DFT results

Compound, Symmetry, System, Functional, Remark, Net p spin on the atom (in its PAW sphere) [electrons]
θ-aluminum(III) oxide, C2/m, "Mg at the Al position, charge 0, spin 1/2, on the Al site with 6 O at a mean 1.93 Å, about C1 symmetry, nucleus: O with 2 Al at 1.72 to 1.73 Å and 1 Mg at 1.96 Å, 2.85 Å from the atom with the most spin", HSE06, "HSE06, which gave the structure, may spread the hole too far", 0.030
monoclinic hafnium(IV) oxide, P21/c, "Sr at the Hf position paired with Si at the Hf position, charge -1, spin 1/2, about C1 symmetry, nucleus: O with 1 O at 2.08 Å and 3 Hf at 2.10 to 2.16 Å, with the most spin", HSE06, this charge is never the stable one, 0.434